DFT results

Ni₂CuIn (I4/mmm); optB88-vdW; density of states within about 0.2 eV of the Fermi level 0.387 states/eV per atom; mean Fermi velocity 6.391 10⁵ m/s
InGa₃ (I4/mmm); r²SCAN; lattice constant a 4.080 Å; lattice constant c 9.656 Å; density 6.695 g/cm³; mean distance to the nearest neighbour 2.885 Å; shortest distance between two atoms 2.885 Å